AFQMC on cohesion (against r²SCAN) run on SiO2 (space group I-42d) finished: auxiliary-field quantum Monte Carlo correction to the cohesive energy = 0.03 eV atom⁻¹